Computed values

According to rev-vdW-DF2, the fragmentation Ta(CH₃O)₃(NH₂)(a) → Ta(CH₃O)₂(NH₂)(a) + CH₃O(a) on (101̄1)-oriented ε-TaN with nitrogen termination has a length of the breaking Ta-O bond in the transition state of 3.25 Å, a ν_imag of the transition state (magnitude, slab frozen) of 82 cm-1, a net Bader charge on the adsorbate in the activated complex of -0.34 e and a ZPVE correction to the forward barrier height of -0.05 eV.
According to HSE06, a fluorine-on-oxygen substitution neighboring a zirconium-on-lanthanum substitution in A-lanthanum sesquioxide (in its lowest form at each charge) (remark: the supercell may bias an open shell's anisotropy; a charge isn't stable at this strain; not checked against measurements) has a ΔE_form (+2% biaxial strain, (001) plane, q = +1, E_F at VBM) of 89 meV.
At the RPBE-D3//r²SCAN+rVV10 level, NH2 adsorbed on α-quartz SiO2(0001) with 9.7 F per nm² (coverage 0.70 per nm², intact) (remark: not checked against measurements) shows an adsorption energy (negative if bound) of -0.27 eV.
According to r²SCAN molecular dynamics, the recoil ejection of SiH2 from the surface of (2×1)-reconstructed Si₀.₅Ge₀.₅(100) surface with one H bonded to each dimer atom and 2.4 HF per nm² added afterward (kick along the outward normal to the group SiH2 as a whole, which has 2 Si-Ge bonds to the surface and whose Si lies 2.95 Å below the highest atom, 1.22 nm² cell at 0 K, one trajectory after a recoil of 5.216 eV) has a potential energy change ΔV at 145.3 fs along the trajectory of 4.49 eV, a potential energy change ΔV at 178.3 fs along the trajectory of 4.39 eV, a potential energy change ΔV at 214.3 fs along the trajectory of 4.35 eV, a potential energy change ΔV at 253.3 fs along the trajectory of 4.45 eV and a potential energy change ΔV at 296.8 fs along the trajectory of 4.69 eV.